Calculated properties

crystal; system; method; shortest nonbonded distance from adsorbate F to surface F [Å]
octafluorocyclobutane adsorbed on fluorinated α-Al2O3(0001), with 15.3 bridging F per nm²; non-dissociative adsorption, θ = 0.73 nm⁻²; r²SCAN+rVV10; 2.77